First-principles data

Compound, Space group, Theory, Result, experiment
MoNiSi, "F-43m, no. 216", PBEsol, length of lattice vector a 5.539 Å; ρ 7.141 g/cc; mean nearest-neighbor separation 2.399 Å; closest atom–atom distance 2.399 Å, -
Pd₃Ru, "P6₃/mmc, no. 194", PBEsol, length of lattice vector a 5.438 Å; c lattice constant 4.494 Å, -
rhombohedral bismuth triiodide, -, r2SCAN+D3(BJ), length of lattice vector a 7.583 Å; c lattice constant 20.99 Å; ρ 5.620 g/cc; mean nearest-neighbor separation 3.084 Å; average layer-to-layer distance 6.997 Å, "a = 7.525, c = 20.703 Å (trigonal layered), density = 5.8 g/cm³ (hexagonal layered)"
ordered Hf₀.₇₅Zr₀.₂₅O₂, "I-42m, no. 121", PBE, length of lattice vector a 5.101 Å; c lattice constant 10.50 Å, -